First-principles data

According to DFT-PBEsol, Mo2IrCo (#123) has a N(E) within ~0.2 eV of EF of 0.683 states/eV per atom, an average vF of 4.831 10⁵ m/s, a GH of 162.7 GPa, a polycrystalline Young's modulus (Hill) of 415.1 GPa, an elastic modulus C11 of 606.0 GPa and an elastic modulus C12 of 101.5 GPa. According to DFT (LDA), a neutral vacant tellurium site (site 6 of 6) in BiInSb2Te6 (#1) (30 atoms per supercell) has a computed energy separation between the highest filled and lowest empty states of 0.116 eV. At the DFT-r2SCAN level, MoNi5 (P-62m) shows a N(E) within ~0.2 eV of EF of 1.109 states/eV per atom. At the HSE12 level, Cd5Hg3Se2Te6 (Pmm2) shows a computed largest spacing between adjacent energy levels near the Fermi level of 0.927 eV and a computed energy separation between the highest filled and lowest empty states of 0.927 eV. At the DFT-HSE06 level, TaNiSi (#189) (remark: doubtful: it includes the strain energy of another functional's geometry) shows a formation energy of -0.65 eV atom⁻¹. According to OFR2, Y2OBr2 (#12) (remark: doubtful: it includes the strain energy of another functional's geometry) has a formation energy of -2.46 eV atom⁻¹. According to HLE17, orthorhombic SiS2 (Ibam) has a computed largest spacing between adjacent energy levels near the Fermi level of 3.189 eV and a computed energy separation between the highest filled and lowest empty states of 3.189 eV. According to MS1, MoCo2 (#194) (remark: doubtful: it includes the strain energy of another functional's geometry) has a formation energy of 0.08 eV atom⁻¹.